gaseous MoCl5(SMe), name: pentachloro(methanethiolato)molybdenum | ωB97X-D3(BJ) | widest Cl–Mo–S angle: 157 deg